Calculated properties

- clean (110) facet of W, reaction C3H7O* → C3H6O + H* at a full inhibitor layer of isopropanol (bound by iPrOH → C3H7O* + ½ H2; 4.0 per nm²), 1.48 nm² periodic slab model: transition-state theory on optB88-vdW//r²SCAN+rVV10 (remark: r2SCAN+rVV10 missed its lab check on layers' densities and losses; with estimated vibrations) common logarithm of the forward-reaction rate coefficient in s⁻¹ at 250 °C 3.5